tetragonal CrPt5 (#123)
functional: GGA-PBEsol
remark: without LO-TO splitting
highest Γ-point phonon frequency: 274 1/cm

rhombohedral CsClF6 (#148)
functional: SevenNet-l3i5 (machine-learned potential)
remark: without LO-TO splitting
highest Γ-point phonon frequency: 560 1/cm

PtNi4CuAl4 (Amm2)
functional: PET-OMat-S (machine-learned potential)
remark: without LO-TO splitting
highest Γ-point phonon frequency: 359 1/cm

trigonal AuAg2In (#164)
functional: PET-OMat-S (machine-learned potential)
remark: without LO-TO splitting
highest Γ-point phonon frequency: 157 1/cm